DFT results

| crystal | symmetry | system | theory | mean atomic volume [Å³/atom] |
|---|---|---|---|---|
| rhombohedral Pb2SnHfO6 | R3m, No. 160 | - | DFT (PBE) | 14.5 |
| hexagonal ordered Li3P0.5As0.5 | P-6m2, No. 187 | (10-10) biaxial strain, ε = +3% | optB86b-vdW | 16.1 |
| orthorhombic ordered Mg0.5Zn0.5O | Pmn21, No. 31 | - | DFT (PBE) | 12.3 |
| trigonal In6As5Sb | P3m1, No. 156 | (11-20) biaxial strain, ε = -4.5% | DFT-LDA | 27.2 |
| trigonal Hf4SSe6Te | P3m1, No. 156 | - | PBE+D3(BJ) | 24.3 |
| hexagonal Ga2AlP3 | P63mc, No. 186 | - | MACE-MPA-0 (machine-learned potential) | 21.0 |
| orthorhombic Ca2MgMn3 | Ama2, No. 40 | - | DFT (PBE) | 21.6 |
| HgZn5Se6 | Pm | - | r2SCAN meta-GGA | 23.8 |